Calculated properties

Compound & Space group & Case & Method & Formation energy [eV] \\
\hline
Ga7 Pd1 Y2 & P$\bar{4}$m2 & neutral point defect V$_{Y}$, 30-atom cell, from the pure elements & PBEsol & 2.93 \\